Simulation summary

An O atom (bonded to 1 In, 1 Ga and 1 Zn at 1.83 to 2.08 Å) in amorphous In-Ga-Zn oxide (In:Ga:Zn = 1:2:1) (defect-free, quenched sample 6) was studied in HSE06 on r²SCAN geometries (remark: such values missed their lab check; a learned potential made the glass), where its quadrupole coupling C_Q of ¹⁷O equals 6.41 MHz. An O atom (bonded to 4 In; 3.04 Å from the defect) at an O vacancy holding one H (charge +1; as H on metal; the missing O was bonded to 4 In; nearest metals In at 1.9 Å, In at 2.3 Å, In at 2.6 Å, In at 2.8 Å and In at 3.3 Å) in amorphous indium-gallium oxide (3:1 In:Ga) was studied in HSE06 on r²SCAN geometries (remark: such values missed their lab check; a learned potential made the glass), where its quadrupole coupling C_Q of ¹⁷O equals 2.60 MHz. An O atom (bonded to 1 In and 2 Ga; 3.64 Å from the defect) at interstitial H (charge -1; as H on metal; nearest metals Ga at 1.6 Å, Ga at 2.9 Å, In at 3.4 Å, In at 3.4 Å and Ga at 3.5 Å) in amorphous In-Ga oxide (In:Ga = 1:5) was studied in HSE06 on r²SCAN geometries (remark: such values missed their lab check; a learned potential made the glass; usually not the lowest form at this charge), where its quadrupole coupling C_Q of ¹⁷O equals 5.56 MHz. An O atom (bonded to 2 In and 1 Ga; 2.84 Å from the defect) at an O vacancy holding two H (charge +2; as one H on metal and a hydroxyl; the missing O was bonded to 2 In and 1 Ga; nearest metals Ga at 1.9 Å, In at 2.3 Å, In at 2.4 Å, In at 3.4 Å and Ga at 3.5 Å) in amorphous indium-gallium oxide (1:2 In:Ga) was studied in r²SCAN (remark: such values missed their lab check; a learned potential made the glass; includes a lasting rearrangement of the glass), where its quadrupole coupling C_Q of ¹⁷O equals 5.54 MHz and its field-gradient asymmetry η equals 0.60. An O atom (bonded to 2 In and 1 Ga; 2.95 Å from the defect) at an O vacancy holding two H (charge +2; as one H on metal and a hydroxyl; the missing O was bonded to 1 In and 2 Ga; nearest metals Ga at 1.9 Å, In at 2.1 Å, Ga at 2.5 Å, In at 3.1 Å and Ga at 3.5 Å) in amorphous In-Ga-Zn oxide (In:Ga:Zn = 2:3:1) was studied in LAK on r²SCAN geometries (remark: such values missed their lab check; a learned potential made the glass), where its quadrupole coupling C_Q of ¹⁷O equals 4.93 MHz. Within HSE06 on r²SCAN geometries, an O atom (bonded to 3 Ga at 1.81 to 1.92 Å) in amorphous gallium-zinc oxide (2:1 Ga:Zn) (non-defective cell, melt-quench realization 7) (remark: such values missed their lab check; a learned potential made the glass) is found to have a quadrupole coupling C_Q of ¹⁷O of 5.46 MHz. Within HSE06 on r²SCAN geometries, an O atom (bonded to 2 In and 2 Zn; 3.56 Å from the defect) at interstitial H (charge -1; as a hydroxyl; nearest metals Zn at 2.4 Å, Zn at 2.5 Å, Ga at 2.5 Å, In at 2.8 Å and Ga at 3.0 Å) in a-InGaZnO (In:Ga:Zn = 2:1:3) (remark: such values missed their lab check; a learned potential made the glass; metals trap two of the electrons, and in HSE06 such forms are almost never as stable as charge +1; includes a lasting rearrangement of the glass) is found to have a quadrupole coupling C_Q of ¹⁷O of -3.23 MHz. An O atom (bonded to 4 In; 3.54 Å from the defect) at an O vacancy (charge 0; the missing O was bonded to 3 In; nearest metals In at 1.8 Å, In at 2.0 Å, In at 2.6 Å, In at 3.5 Å and In at 3.8 Å) in amorphous In2O3 was studied in r²SCAN (remark: such values missed their lab check; a learned potential made the glass; the structure isn't a minimum in HSE06), where its quadrupole coupling C_Q of ¹⁷O equals 2.59 MHz and its field-gradient asymmetry η equals 0.74. An O atom (bonded to 1 In and 3 Zn; to 1 In and 2 Zn without the defect; 2.60 Å from the defect) at an O vacancy with one H 2.9 Å away (charge -1; as H on metal; the missing O was bonded to 1 Ga and 2 Zn; the metals nearest to the vacant site are Ga at 1.5 Å, Zn at 1.7 Å, Zn at 1.8 Å, Zn at 2.7 Å and Ga at 3.3 Å) in a-InGaZnO (In:Ga:Zn = 1:3:6) was studied in HSE06 on r²SCAN geometries (remark: such values missed their lab check; a learned potential made the glass; metals trap two of the electrons, and in HSE06 such forms are almost never as stable as charge +1), where its quadrupole coupling C_Q of ¹⁷O equals 2.39 MHz. An O atom (bonded to 2 In and 1 Ga; 3.67 Å from the defect) at an O vacancy (charge +2; the missing O was bonded to 2 In and 2 Ga; nearest metals In at 2.1 Å, Ga at 2.2 Å, In at 2.2 Å, Ga at 2.5 Å and Ga at 3.7 Å) in amorphous indium-gallium oxide (2:1 In:Ga) was studied in HSE06 on r²SCAN geometries (remark: such values missed their lab check; a learned potential made the glass), where its quadrupole coupling C_Q of ¹⁷O equals 5.29 MHz. An O atom (bonded to 4 Zn; 3.36 Å from the defect) at an O vacancy (charge +2; the missing O was bonded to 2 In and 2 Zn; nearest metals Zn at 2.4 Å, In at 2.5 Å, Zn at 2.7 Å, In at 2.8 Å and Zn at 2.9 Å) in amorphous In-Zn oxide (In:Zn = 1:1) was studied in LAK on r²SCAN geometries (remark: such values missed their lab check; a learned potential made the glass), where its quadrupole coupling C_Q of ¹⁷O equals 2.64 MHz. An O atom (bonded to 4 Zn; 3.83 Å from the defect) at interstitial H (charge -1; as a hydroxyl; nearest metals Zn at 2.4 Å, Zn at 2.4 Å, Zn at 2.5 Å, Zn at 2.6 Å and Zn at 2.6 Å) in amorphous indium-zinc oxide (1:5 In:Zn) was studied in HSE06 on r²SCAN geometries (remark: such values missed their lab check; a learned potential made the glass; it may ionize in a larger cell; metals trap two of the electrons, and in HSE06 such forms are almost never as stable as charge +1; includes a lasting rearrangement of the glass), where its quadrupole coupling C_Q of ¹⁷O equals 1.99 MHz. Within HSE06 on r²SCAN geometries, an O atom (bonded to 1 In, 1 Ga and 2 Zn at 1.87 to 2.24 Å) in a-InGaZnO (In:Ga:Zn = 5:1:3) (non-defective cell, melt-quench realization 6) (remark: such values missed their lab check; a learned potential made the glass) is found to have a quadrupole coupling C_Q of ¹⁷O of -1.99 MHz. Within r²SCAN, an O atom (bonded to 2 In and 2 Zn at 1.93 to 2.49 Å) in amorphous indium-zinc oxide (5:1 In:Zn) (non-defective cell, melt-quench realization 7) (remark: such values missed their lab check; a learned potential made the glass) is found to have a quadrupole coupling C_Q of ¹⁷O of -2.90 MHz and a field-gradient asymmetry η of 0.64. Within r²SCAN, an O atom (bonded to 4 In; 3.06 Å from the defect) at an O vacancy (charge 0; the missing O was bonded to 3 In; nearest metals In at 2.1 Å, In at 2.2 Å, In at 2.8 Å, In at 3.6 Å and In at 3.6 Å) in a-InGaZnO (In:Ga:Zn = 10:1:1) (remark: such values missed their lab check; a learned potential made the glass; it may ionize in a larger cell; includes a lasting rearrangement of the glass) is found to have a quadrupole coupling C_Q of ¹⁷O of 2.99 MHz and a field-gradient asymmetry η of 0.54. Within LAK on r²SCAN geometries, an O atom (bonded to 1 Ga and 2 Zn; 3.65 Å from the defect) at an O vacancy holding two H (charge +2; as one H on metal and a hydroxyl; the missing O was bonded to 2 Ga and 1 Zn; nearest metals Ga at 1.7 Å, Zn at 2.0 Å, Ga at 2.9 Å, Zn at 3.0 Å and Ga at 3.3 Å) in amorphous gallium-zinc oxide (1:5 Ga:Zn) (remark: such values missed their lab check; a learned potential made the glass) is found to have a quadrupole coupling C_Q of ¹⁷O of 4.27 MHz.